{"formula": "bismuth oxide bromide (BiOBr)", "sg": "Pnma", "xc": "r2SCAN", "lattice constant a [Å]": 7.400, "lattice constant b [Å]": 3.913, "lattice constant c [Å]": 9.299, "density [g/cm³]": 7.521, "mean distance to the nearest neighbour [Å]": 2.459, "shortest distance from Bi to its first shell of neighbours [Å]": 2.155, "observed": "BiOBr (tetragonal, E0_1 type, P4/nmm): density = 8.082 g/cm³"}
{"formula": "Ni2PdPtGe4", "sg": "Pm", "case": "-2.25% uniaxial strain along [010]", "xc": "PBEsol", "density of states within about 0.2 eV of the Fermi level [states/eV per atom]": 0.368, "energy relative to the unstrained cell [meV/atom]": 2.468, "uniaxial stress, positive in tension [GPa]": -2.256}
{"formula": "Ti2Nb3N5", "sg": "C2/m", "case": "+2% uniaxial strain along [100]", "xc": "r2SCAN", "volume [Å³/atom]": 10.3}
{"formula": "Al8P7N", "sg": "R3m", "xc": "PBE", "density [g/cm³]": 2.374, "mean distance to the nearest neighbour [Å]": 2.289, "lattice constant a [Å]": 3.807, "lattice constant c [Å]": 74.69, "mean distance from the N site to its 4 nearest neighbours [Å]": 2.161}